At the transition-state theory on optB88-vdW//r2SCAN+rVV10 level, the reaction C4H9O2* + H2O → C4H10O2 + OH* at a full inhibitor layer of butanal (bound by butanal + H* → C4H9O*; 3.0 per nm²) on hydroxylated m-ZrO2(-111) with 4.5 bridging OH/nm² (1.33 nm² cell, gas at 10 Pa) (remark: r2SCAN+rVV10 missed its lab check on layers' densities and losses; a higher saddle may lie on the way) shows an Arrhenius parameter Ea for the rate constant from the adsorbed state at 250 °C of 1.22 eV, a decadic logarithm of the rate coefficient in s⁻¹ for reaction out of the adsorbed state at 250 °C of 0.7, a log10 of the back-reaction rate constant in s⁻¹ at 250 °C of 10.9 and a log10 of the fraction of impinging molecules that react at 250 °C of -11.9. At the transition-state theory on HSE06-D3(BJ)//r2SCAN+rVV10 level, the reaction N-H* + HfCp(NMe2)3 → N-Hf(C5H5)(NMe2)2* + HNMe2 (HfCp(NMe2)3 = (cyclopentadienyl)tris(dimethylamido)hafnium) at a full inhibitor layer of CF3COOH (bound by CF3COOH + NH2* → C2O2F3* + NH3; 3.4 per nm²) on amorphous Si3N4 with 4.3 NH2 and 4.3 NH per nm² (1.16 nm² cell, gas at 10 Pa) (remark: not checked against measurements; from a constrained structure, not a true saddle; its edge-sharing tetrahedra may be unusually reactive; one patch of a glass that a learned potential made; the slab has a lower form; with estimated vibrations) shows an Arrhenius parameter Ea for the rate constant from the adsorbed state at 250 °C of 2.81 eV, a decadic logarithm of the rate coefficient in s⁻¹ for reaction out of the adsorbed state at 250 °C of -16.1 and a log10 of the fraction of impinging molecules that react at 250 °C of -30.5.